DFT results

Ru2Ni3CuAl6 in P4mm
functional: AM05
density of states within about 0.4 eV of the Fermi level: 0.431 states/eV per atom